Simulation summary

## hexagonal PbRbIO6 (space group P6_322, No. 182), (0001) slab, outermost layer a half-occupied layer of Rb, subsurface 3 O, from the bulk band edges
r²SCAN results
electron affinity: 3.31 eV

## NiIn(BO3)2 (space group P-1), (011) surface, ending in O over O and NiInB2O2, from the bulk band edges
r2SCAN+U results
electron affinity: 7.08 eV

## trigonal Mo3Se4S2 (space group P3m1, No. 156), (0001) slab, outermost layer Se, subsurface Mo, Se, Se, Mo, Se and S, from the bulk band edges
HSE06 results
electron affinity: 4.63 eV

## Cs2PSe5 (space group P-1), (100) surface, ending in Se over Cs, from the bulk band edges
HSE06 results
electron affinity: 2.96 eV

## monoclinic V4NiS8 (space group C2/m, No. 12), (20-1) slab, outermost layer a half-occupied layer of Ni, subsurface S, 2 S, S and V, from the bulk band edges
r²SCAN results
electron affinity: 5.22 eV

## tetragonal Sc2Cu2Sr3O5S2 (space group I4/mmm, No. 139), (101) slab, outermost layer a half-occupied layer of Sr, subsurface O, from the bulk band edges
r²SCAN results
electron affinity: 0.85 eV

## Cu(IO3)2 (space group P21/m), (103) surface, ending in I over IO3 (out of Cu2I2O6), 2 O, I, O (out of 3 O), Cu2IO3 (out of Cu2I2O6), 2 O, O and I, from the bulk band edges
HSE06 results
electron affinity: 2.37 eV

## tetragonal germanium ditelluride (space group I-42d, No. 122), (101) slab, outermost layer a half-occupied layer of Te, subsurface Te and Ge, from the bulk band edges
HSE06 results
electron affinity: 4.24 eV

## BiS2 (space group C2/m), (010) surface, ending in BiS2 over BiS2, from the bulk band edges
HSE06 results
electron affinity: 3.86 eV

## HoWB4 (space group Pbam), (100) surface, ending in B (out of HoWB) over B, HoW (out of HoWB) and B, from the bulk band edges
HSE06 results
remark: 4f levels left out
electron affinity: 4.18 eV

## tetragonal PtSm2BaO5 (space group P4/mbm, No. 127), (101) slab, outermost layer Sm, subsurface 2 O, from the bulk band edges
r²SCAN results
remark: 4f levels left out
electron affinity: 1.25 eV

## ruarsite (RuAsS) (space group P21/c), (010) surface, ending in AsS over 2 Ru, from the bulk band edges
HSE06 results
electron affinity: 4.19 eV

## 6H-perovskite CaBa3Sb2O9, (010) slab, outermost layer Ba2O2 (out of Ba2Sb2O2), subsurface 2 O, 2 Sb (out of Ba2Sb2O2) and 4 O, from the bulk band edges
r²SCAN results
electron affinity: 0.64 eV

## rhombohedral ordered W0.5Mo0.5F3 (space group R-3, No. 148), (01-12) slab, outermost layer 2 F, subsurface 2 F and WMo, from the bulk band edges
r2SCAN+U results
electron affinity: 4.47 eV

## monoclinic Sr3Li4Si2N6 (space group C2/m, No. 12), (11-1) slab, outermost layer Li, subsurface LiSrN, from the bulk band edges
HSE06 results
electron affinity: -0.29 eV

## triclinic AgTi4P6O24 (space group P-1, No. 2), (001) slab, outermost layer Ti (out of TiO2), subsurface 2 O (out of TiO2) and O, from the bulk band edges
HSE06 results
electron affinity: 8.18 eV

## monoclinic VTiMnSe2S2 (space group Cm, No. 8), (001) slab, outermost layer Se, subsurface TiS, from the bulk band edges
HSE06 results
electron affinity: 4.29 eV

## C14H16CdN2O6S (space group C2/c), (001) surface, ending in H over 2 O, from the bulk band edges
r2SCAN+rVV10 results
electron affinity: 3.28 eV

## orthorhombic SiS2 (space group Ibam), (010) surface, ending in S over Si, from the bulk band edges
HSE06 results
electron affinity: 3.03 eV

## BiGa2S4 (space group P4/nnc), (110) surface, ending in half a plane of Bi over S, from the bulk band edges
HSE06 results
electron affinity: 2.62 eV

## monoclinic C5H3ClCuNS (space group P2_1/c, No. 14), (10-1) slab, outermost layer H, subsurface SCl, H and C, from the bulk band edges
r2SCAN+rVV10 results
electron affinity: 3.21 eV

## tetragonal LiCa2C3H (space group P4/mbm, No. 127), (110) slab, outermost layer Ca, subsurface C, from the bulk band edges
HSE06 results
electron affinity: 1.17 eV

## orthorhombic AuLaO3 (space group Pbcm, No. 57), (110) slab, outermost layer 2 O, subsurface La, from the bulk band edges
HSE06 results
electron affinity: 2.12 eV

## cubic Bi4Au3La3 (space group I-43d, No. 220), (211) slab, outermost layer Bi, subsurface La, from the bulk band edges
r2SCAN+rVV10 results
electron affinity: 3.55 eV